Simulation summary

When a neutral gallium vacancy (site 2 of 2) in Ag3Li3Ga2 (P-6m2, #187) (pure-element reservoirs, 24-atom supercell) is calculated with optB86b-vdW (remark: doubtful: it includes the strain energy of another functional's geometry), the formation energy E_f is 0.86 eV.
When a neutral tin vacancy in KInSn (F-43m, #216) (pure-element reservoirs, 24-atom supercell) is calculated with PET-OMat-S (machine-learned potential), the formation energy E_f is -0.53 eV.
When a neutral interstitial hydrogen atom in B2PAs (P-4m2, #115) (pure-element reservoirs, 32-atom supercell) is calculated with SCAN (remark: doubtful: it includes the strain energy of another functional's geometry), the formation energy E_f is 2.29 eV.
We ran SevenNet-0+D3(BJ) (machine-learned potential) on a neutral native strontium interstitial in ordered Ba0.5Sr0.5HfO3 (Cmmm, #65) (pure-element reservoirs, 30-atom supercell) and found that its formation energy E_f is 5.78 eV.
We ran DFT (PBE) on a neutral interstitial oxygen atom in Hf2CSn MAX phase (P6_3/mmc, #194) (pure-element reservoirs, 32-atom supercell) (remark: doubtful) and found that its formation energy E_f is -2.31 eV.
We ran PET-MAD-S 1.6 (machine-learned potential) on a neutral aluminum vacancy (next to 1 Ir, 3 Mo and 6 Ru) in MoRu2Ir2Al4 (P3m1, #156) (pure-element reservoirs, 36-atom supercell) and found that its formation energy E_f is 1.30 eV.
When neutral tellurium on the selenium site in a sheet of ScSbSeTe2 (pure-element reservoirs, 35-atom supercell) is calculated with DFT (PBEsol), the formation energy E_f is 0.26 eV.
We ran DFT (PBE) on a neutral Al-on-In antisite in AlIn3SbAs3 (R3m) (32-atom cell, from the pure elements) (remark: doubtful: it includes the strain energy of another functional's geometry) and found that its formation energy E_f is -0.58 eV.
When a neutral P vacancy (site 3 of 6) in In3GaAl2P6 (P3m1) (36-atom cell, from the pure elements) is calculated with MACE-MPA-0 (machine-learned potential), the formation energy E_f is 1.35 eV.
When a neutral interstitial lithium atom in ordered In0.5GaAl0.5S3 (R3, #146) (pure-element reservoirs, 30-atom supercell) is calculated with MACE-MPA-0 (machine-learned potential), the formation energy E_f is -1.88 eV.
When a neutral gallium vacancy in ordered In0.5Ga0.5Sb (Cm, #8) (pure-element reservoirs, 36-atom supercell) is calculated with DFT (PBEsol) (remark: doubtful), the formation energy E_f is 0.50 eV.
We ran DFT (PBEsol) on a neutral aluminum vacancy (next to 6 Al and 6 Ti) in Ti3Ta3Al2C4 (P3m1, #156) (pure-element reservoirs, 48-atom supercell) and found that its formation energy E_f is 3.22 eV.
We ran MACE-MPA-0 (machine-learned potential) on a neutral Sr vacancy in Sr2HfSnO6 (C2/m) (30-atom cell, from the pure elements) and found that its formation energy E_f is 7.88 eV.
We ran DFT (PBE) on a neutral interstitial copper atom in Ba2SbVO6 (P4/mmm, #123) (pure-element reservoirs, 30-atom supercell) (remark: doubtful) and found that its formation energy E_f is 4.28 eV.
When a neutral tin vacancy in ordered Sn0.125Ge0.875 (Amm2, #38) (32-atom host supercell, Sn-rich regime) is calculated with SevenNet-0 (machine-learned potential), the formation energy E_f is 0.94 eV.
We ran PET-OMat-S (machine-learned potential) on neutral tin on the arsenic site in rock-salt SnAs (32-atom host supercell, As-rich regime) and found that its formation energy E_f is 0.53 eV.
We ran MS2 on a neutral germanium vacancy (next to 1 Ge and 3 Sn) in SnGeSi (P3m1, #156) (pure-element reservoirs, 24-atom supercell) and found that its formation energy E_f is 1.80 eV.
When a neutral gallium vacancy in CuAu-ordered GaP0.5As0.5 (P-4m2, #115) (pure-element reservoirs, 32-atom supercell) is calculated with DFT (PBEsol), the formation energy E_f is 3.73 eV.
When a neutral Ga-on-Lu antisite in LuGa3 (Pm-3m) (32-atom cell, Ga-rich) is calculated with DFT (PBEsol), the formation energy E_f is 0.74 eV.
We ran PW91 on a neutral Li-on-Nb antisite in Li2TaNbO6 (R3) (40-atom cell, from the pure elements) (remark: doubtful: it includes the strain energy of another functional's geometry) and found that its formation energy E_f is 12.37 eV.
We ran PET-OMat-S (machine-learned potential) on a neutral germanium vacancy (site 5 of 9) in ordered Ge0.9Si0.1 (Cm, #8) (30-atom host supercell, Si-rich regime) and found that its formation energy E_f is 2.42 eV.
We ran DFT (PBEsol) on a neutral tellurium vacancy in CdTe (P3m1, #156) (36-atom host supercell, Cd-rich regime) and found that its formation energy E_f is 1.85 eV.
When a neutral Sb vacancy in Li2NbSbO6 (R-3) (40-atom cell, from the pure elements) is calculated with vdW-DF2 (remark: doubtful: it includes the strain energy of another functional's geometry), the formation energy E_f is 8.72 eV.
We ran rev-vdW-DF2 on neutral selenium on the tungsten site (site 1 of 3) in ordered W0.75Mo0.25S0.25Se1.75 (P3m1, #156) (pure-element reservoirs, 36-atom supercell) and found that its formation energy E_f is 4.86 eV.
We ran DFT (LDA) on a neutral oxygen vacancy (next to 1 Cd and 3 In) in ordered Mg0.5Cd0.5In2O4 (F-43m, #216) (pure-element reservoirs, 28-atom supercell) (remark: doubtful: it includes the strain energy of another functional's geometry) and found that its formation energy E_f is 4.24 eV.
We ran PBE+D3(BJ) on a neutral N vacancy (site 2 of 8) in GeSi2N4 (Pm) (28-atom cell, from the pure elements) (remark: doubtful: it includes the strain energy of another functional's geometry) and found that its formation energy E_f is 5.13 eV.
When a neutral germanium vacancy in ordered Ge0.5Si0.5O2 (Cmmm, #65) (in-plane biaxial strain of +2%, (001)-oriented ({001} in the tetragonal setting), supercell size 24 atoms, elemental reference states) is calculated with DFT (PBEsol), the formation energy E_f is 10.76 eV.
We ran DFT (LDA) on a neutral indium vacancy (site 2 of 4) in ordered InSe0.75S0.25 (P3m1, #156) (pure-element reservoirs, 32-atom supercell) (remark: doubtful: it includes the strain energy of another functional's geometry) and found that its formation energy E_f is 2.58 eV.
We ran PW91 on a neutral C vacancy in Ti4CN3 (P-3m1) (32-atom cell, from the pure elements) (remark: doubtful: it includes the strain energy of another functional's geometry) and found that its formation energy E_f is 1.90 eV.
We ran r²SCAN+D3(BJ) on neutral tellurium on the platinum site (next to 2 S and 4 Se) in Pt3TeSSe4 (Cm, #8) (pure-element reservoirs, 27-atom supercell) and found that its formation energy E_f is 1.79 eV.
When a neutral tellurium vacancy (site 1 of 6) in a sheet of BiSb3Te6 (pure-element reservoirs, 20-atom supercell) is calculated with PET-OMat-S+D3(BJ) (machine-learned potential), the formation energy E_f is 1.32 eV.
We ran r²SCAN+SOC on a neutral native nitrogen interstitial in Nb4CN2 (I-4m2, #119) (pure-element reservoirs, 35-atom supercell) (remark: doubtful: it includes the strain energy of another functional's geometry) and found that its formation energy E_f is -1.69 eV.